Q: What does rev-vdW-DF2 give for solid Al(C9H22N3Si)(Me)2 (C9H22N3Si has SMILES [CH2-][Si](C)(C)C1N(C)CN(C)CN1C) (molecular crystal, space group P21/c, 4 formula units per primitive cell)?
A: The d_avg(Al–C) is 1.995 Å, the d_avg(Al–N) is 2.077 Å, the shortest intermolecular H···H distance is 2.18 Å, the shortest intermolecular carbon–hydrogen contact distance is 2.84 Å, the shortest intermolecular nitrogen–hydrogen contact distance is 2.74 Å and the shortest intermolecular aluminum–carbon contact distance is 4.10 Å.

Q: What does rev-vdW-DF2 give for solid Al(C7H19Si2)2(C5H11Si) (C7H19Si2 has SMILES C[Si](C)(C)[CH-][Si](C)(C)C, C5H11Si has SMILES [CH-]=C[Si](C)(C)C) (molecular crystal, space group P-1, Z = 2 in the primitive cell)?
A: The d_avg(Al–C) is 1.962 Å, the shortest intermolecular carbon–hydrogen contact distance is 2.82 Å, the shortest intermolecular H···H distance is 2.27 Å and the shortest intermolecular silicon–hydrogen contact distance is 3.45 Å.

Q: What does rev-vdW-DF2 give for solid Al(C9H21Si2)3 (C9H21Si2 has SMILES C[Si](C)(C)C=C[CH-][Si](C)(C)C) (molecular crystal, space group P-1, Z = 2 in the primitive cell)?
A: The d_avg(Al–C) is 1.977 Å, the shortest intermolecular H···H distance is 2.14 Å, the shortest intermolecular carbon–hydrogen contact distance is 2.87 Å and the shortest intermolecular C···C distance is 3.70 Å.

Q: What does rev-vdW-DF2 give for solid Al(CH2SiMe3)3 (CH2SiMe3 has SMILES C[Si](C)(C)[CH2-]) (molecular crystal, space group P-1, 2 formula units per primitive cell, hypothetical packing copied from the In analogue)?
A: The d_avg(Al–C) is 2.004 Å, the shortest intermolecular carbon–hydrogen contact distance is 2.70 Å, the shortest intermolecular H···H distance is 2.15 Å, the shortest intermolecular C···C distance is 3.39 Å and the shortest intermolecular Al···Al distance is 2.83 Å.